Computed values

| formula | system | method | remark | core-level Hf 4f7/2 binding-energy shift (relative to the substrate's own line) [eV] |
|---|---|---|---|---|
| amorphous HfO2 with 6.7 OH per nm² | surface Hf atom (bonded to 6 O, and to Cl of the adsorbate; 3.2 Å below the adsorbate-free surface's top heavy atom) beside reacted SiMeCl3 (split into CH3Cl2Si (on O) and Cl (on Hf)), coverage 0.84 per nm² | HSE06 ΔSCF on r²SCAN+rVV10 geometries | its lab check passed, but had no case like this; one small patch, and a learned potential made the glass; other products may be lower; less sure for a transition metal in a compound | 0.30 |